Computed values

Q: What does r²SCAN give for Ag<sub>2</sub>TeI<sub>4</sub> in I4/m (remark: doubtful)?
A: The hole conductivity effective mass (directional harmonic mean) is 1.411 mₑ.

Task: estimate the optB88-vdW result for Cs<sub>2</sub>PdH<sub>2</sub> in Pnnm.
Answer: hole conductivity effective mass (directional harmonic mean) 0.836 mₑ

Q: What does r²SCAN give for SrMg<sub>4</sub>O<sub>5</sub> in C2/m?
A: The hole conductivity effective mass (directional harmonic mean) is 0.988 mₑ.

Q: What does WC give for ScAsO<sub>3</sub> in R3m?
A: The hole conductivity effective mass (directional harmonic mean) is 1.814 mₑ.

Task: estimate the r²SCAN result for LaAlSiO<sub>5</sub> in C2/c (remark: doubtful).
Answer: hole conductivity effective mass (directional harmonic mean) 3.135 mₑ

Task: estimate the N12-SX result for an atomically thin sheet of hafnium titanium tin sulfide (HfTiSnS6) in R3, No. 146 (2 monolayers).
Answer: hole conductivity effective mass (directional harmonic mean) 0.345 mₑ

Q: What does r2SCAN+D3(BJ) give for a sheet of HfZrTi2S8 in C2/m (2 layers)?
A: The hole conductivity effective mass (directional harmonic mean) is 0.229 mₑ.

Q: What does r²SCAN give for Ag<sub>6</sub>AsPO<sub>6</sub> in R3?
A: The hole conductivity effective mass (directional harmonic mean) is 0.838 mₑ and the enthalpy of mixing ΔH<sub>mix</sub> from the R3c end members Ag<sub>3</sub>AsO<sub>3</sub> and Ag<sub>3</sub>PO<sub>3</sub> is 7.134 meV atom⁻¹.

Task: estimate the PBEsol result for Na<sub>2</sub>AgAuPb<sub>2</sub>Se<sub>4</sub> in P-1.
Answer: hole conductivity effective mass (directional harmonic mean) 0.490 mₑ and enthalpy of mixing ΔH<sub>mix</sub> from the P2/c end members NaAuPbSe<sub>2</sub> and NaAgPbSe<sub>2</sub> -2.025 meV atom⁻¹

Task: estimate the r2SCAN+D3(BJ) result for a 2D sheet of silicon monoselenide (SiSe) in Cmc2<sub>1</sub> (1 layer).
Answer: hole conductivity effective mass (directional harmonic mean) 0.985 mₑ

Q: What does SCAN+rVV10 give for Tl<sub>2</sub>HgSnS<sub>4</sub> in C2?
A: The hole conductivity effective mass (directional harmonic mean) is 0.639 mₑ.

Q: What does rVV10 give for a 2D sheet of MgBrAt in C2/m (2 layers) (remark: doubtful)?
A: The hole conductivity effective mass (directional harmonic mean) is 0.435 mₑ.

Task: estimate the r2SCAN+rVV10 result for wolframite-type magnesium molybdate in P2/c (remark: doubtful).
Answer: hole conductivity effective mass (directional harmonic mean) 2.809 mₑ

Q: What does PBEsol give for Rb<sub>3</sub>KIn<sub>4</sub>Sb<sub>4</sub>H<sub>4</sub> in R3m (remark: doubtful)?
A: The hole conductivity effective mass (directional harmonic mean) is 0.129 mₑ.

Task: estimate the MS2 result for a 2D sheet of β-arsenic(III) telluride in R-3m (2 layers).
Answer: hole conductivity effective mass (directional harmonic mean) 0.230 mₑ

Task: estimate the r2SCAN+D3(BJ) result for ordered Sr<sub>0.5</sub>Ca<sub>0.5</sub>I<sub>2</sub> in P2/m.
Answer: hole conductivity effective mass (directional harmonic mean) 0.779 mₑ

Q: What does HSE06+D3 give for Bi<sub>6</sub>Se<sub>4</sub>S<sub>2</sub>Te<sub>3</sub> in P-1?
A: The hole conductivity effective mass (directional harmonic mean) is 0.659 mₑ.

Task: estimate the HLE17 result for Cd<sub>4</sub>HgTeSSe<sub>3</sub> in Pm.
Answer: hole conductivity effective mass (directional harmonic mean) 0.326 mₑ

Task: estimate the r2SCAN+rVV10 result for a 2D sheet of hafnium molybdate (HfMo<sub>2</sub>O<sub>8</sub>) in P-3m1 (2 layers).
Answer: hole conductivity effective mass (directional harmonic mean) 4.766 mₑ

Q: What does r2SCAN+rVV10 give for LiCrSe2 in R-3m?
A: The hole conductivity effective mass (directional harmonic mean) is 0.801 mₑ and the maximum spin magnetic moment on a single atom is 3.060 μB.

Q: What does r2SCAN+rVV10 give for PtS2Cl2 in C2/m (remark: doubtful)?
A: The hole conductivity effective mass (directional harmonic mean) is 0.478 mₑ.

Q: What does HSE06 give for VCrCl4I2 in C2/m (remark: not the ground state)?
A: The hole conductivity effective mass (directional harmonic mean) is 2.946 mₑ and the maximum spin magnetic moment on a single atom is 2.948 μB.

Task: estimate the HSE06 result for CaMg<sub>3</sub>F<sub>8</sub> in Pm-3m.
Answer: hole conductivity effective mass (directional harmonic mean) 1.975 mₑ

Task: estimate the mBJ result for Ca<sub>3</sub>SiS in Imma.
Answer: hole conductivity effective mass (directional harmonic mean) 1.097 mₑ